DFT results

crystal	space group	system	method	result
triclinic Hf$_{4}$OS$_{7}$	P1	-	DFT-PBEsol	formation enthalpy -1.76 eV per atom
cubic intermetallic WAl$_{12}$	Im$\bar{3}$	(001)-oriented surface, film 11.3 angstroms in thickness	DFT-PBEsol	electron work function 4.12 eV
gallium nitride GaN	-	(10$\bar{1}$0)-oriented film, ~14 Å thick	PBE+D3	ionization potential (IP) 5.61 eV
D023-Ga$_{3}$Zr	-	(100)-oriented surface, film 8.0 angstroms in thickness	DFT-r2SCAN	electron work function 4.19 eV